First-principles data

* O12 W4 Y1 (I4/mmm), neutral yttrium self-interstitial (Y_i), 34-atom supercell, elemental reference states: r2SCAN meta-GGA (remark: doubtful) defect formation enthalpy ΔHf -3.66 eV